amorphous InGaZnO4 with a low mass density of 5.24 g cm⁻³, O atom (bonded to 1 In, 1 Ga and 1 Zn at 1.82 to 2.12 Å), quenched, defect-free, sample ID 1 by r2SCAN meta-GGA (remark: such values missed their lab check; a learned potential made the glass) => C_Q(¹⁷O) 5.92 MHz, quadrupole asymmetry parameter η 0.57